- monoclinic HfO₂, N(O)–Mg(Hf) center, minimum-energy configuration at every charge state: HSE06 hybrid DFT (remark: the supercell may bias an open shell's anisotropy; not checked against measurements) lowest principal elastic dipole moment at charge 0 (positive sign: defect expands the lattice) -3.9 eV, second-largest principal component of the elastic dipole tensor for charge state 0 (positive if the defect expands the lattice) -0.3 eV, P1 in the 0 charge state (elastic dipole principal values ordered P1 ≥ P2 ≥ P3, positive for dilatation of the crystal) 5.8 eV